Computed values

AlB2N2P (P-6m2, hexagonal) by LDA → formation energy -0.28 eV/atom
ordered Ga2S1.5Se1.5 (P2/m, monoclinic) by PBEsol+D3(BJ) (remark: doubtful: it includes the strain energy of another functional's geometry) → formation energy -0.55 eV/atom
Hg2Cd6S3Se5 (R3m, rhombohedral) by PBEsol → formation energy -0.39 eV/atom
Ga2In2P3As (Pmm2, orthorhombic) by LDA → formation energy -0.27 eV/atom
Li4MoRu3P4 (lithium molybdenum ruthenium phosphide) (Amm2, orthorhombic) by PBEsol (remark: doubtful: it includes the strain energy of another functional's geometry) → formation energy -0.60 eV/atom
Cu2InAlSe4 (copper indium aluminum selenide) (I-4, tetragonal) by SevenNet-l3i5+D3(BJ) (machine-learned potential) → formation energy -0.48 eV/atom
LaCrGe3 (lanthanum chromium germanide) (P6_3/mmc, hexagonal), magnetic ordering: ferromagnetic by PBE → formation energy -0.45 eV/atom
Co3PdNi2 (P3m1) by revPBE → formation energy 0.07 eV/atom
BaZn2B2 (I4/mmm) by MS2 (remark: doubtful: it includes the strain energy of another functional's geometry) → formation energy 0.42 eV/atom
LiInTe2 (lithium indium telluride) (R3m, rhombohedral) by r²SCAN → formation energy -0.72 eV/atom
CdP2SnS6 (R-3, rhombohedral), R-3 configuration, 100% heteroatomic pairs by SCAN (remark: doubtful: it includes the strain energy of another functional's geometry) → formation energy -0.44 eV/atom
PtPdF8 (platinum palladium fluoride) (C2, monoclinic) by PBE → formation energy -1.22 eV/atom
NbBiAlLiO6 (Pm, monoclinic) by r²SCAN (remark: doubtful: it includes the strain energy of another functional's geometry) → formation energy -2.46 eV/atom
Ga3AlSb4 (P3m1) by PBEsol → formation energy -0.11 eV/atom
PbSnO3 (lead tin oxide) (R32, rhombohedral) by MACE-MPA-0 (machine-learned potential) → formation energy -1.46 eV/atom
ordered PtGe0.375Si0.625 (Cm, monoclinic) by PET-OMat-S (machine-learned potential) → formation energy -0.58 eV/atom
Zn7S4Se3 (R3m, rhombohedral) by PET-MAD-S 1.6+D3(BJ) (machine-learned potential) → formation energy -0.96 eV/atom
Sc2InGaS6 (P-6m2) by PBEsol → formation energy -1.11 eV/atom
SnAu3 intermetallic (I4/mmm, tetragonal) by AM05 (remark: doubtful: it includes the strain energy of another functional's geometry) → formation energy -0.06 eV/atom
TiPb2C3 (titanium lead carbide) (P3m1, trigonal) by MACE-MPA-0 (machine-learned potential) → formation energy 1.12 eV/atom
TaSiC2 (P3m1), P3m1 order with 12% unlike pairs by r²SCAN (remark: doubtful: it includes the strain energy of another functional's geometry) → formation energy -0.15 eV/atom
NbSnS2Se2 (P3m1) by MACE-MPA-0 (machine-learned potential) (remark: doubtful: it includes the strain energy of another functional's geometry) → formation energy -0.47 eV/atom
Gd4IrNi6Si6 (gadolinium iridium nickel silicide) (Im-3m, cubic) by PBE+U → formation energy -0.70 eV/atom
Sn2ZrS6 (tin zirconium sulfide) (P-3m1, trigonal) by LDA → formation energy -0.95 eV/atom
HfSe2 (hafnium selenide) (Pa-3, cubic) by PBEsol (remark: doubtful: it includes the strain energy of another functional's geometry) → formation energy -1.02 eV/atom
Pb2HfSnO6 (lead hafnium tin oxide) (Pmm2, orthorhombic) by SevenNet-l3i5 (machine-learned potential) → formation energy -1.98 eV/atom
ordered Hf0.25Zr0.75Se2 (Pm, monoclinic) by MACE-MPA-0 (machine-learned potential) → formation energy -1.26 eV/atom
HfZnSi2O7 (C2, monoclinic) by PBE → formation energy -2.68 eV/atom
LuHf2Zr intermetallic (Pmm2, orthorhombic) by PBEsol → formation energy 0.03 eV/atom
As2SbTe3 (P3m1, trigonal) by PBE+D3(BJ) → formation energy -0.03 eV/atom
RuIrGeSi (Pmn2_1, orthorhombic) by PBE → formation energy -0.40 eV/atom
ScGa3Al2As6 (P3m1) by PBEsol → formation energy -0.41 eV/atom